CsAlMo2O8 (P-3m1, #164) by DFT (r2SCAN) -> EST (electron) 0.86 eV, electron polaron level below the CBM 1.99 eV, E_CBM − E_level for an electron self-trapped on molybdenum 1.99 eV
NaLiMoO4 (P4122, #91) by DFT (r2SCAN) -> EST (electron) 1.07 eV, electron polaron level below the CBM 2.36 eV, E_CBM − E_level for an electron self-trapped on molybdenum 2.36 eV
Li7AlTa2O10 (P-1, #2) by DFT (r2SCAN) -> EST (electron) 0.92 eV, electron polaron level below the CBM 2.33 eV, E_CBM − E_level for an electron self-trapped on tantalum 2.33 eV
ilmenite-type LiTaO3 by DFT (r2SCAN) -> EST (electron) 0.93 eV, electron polaron level below the CBM 2.37 eV, E_CBM − E_level for an electron self-trapped on tantalum 2.37 eV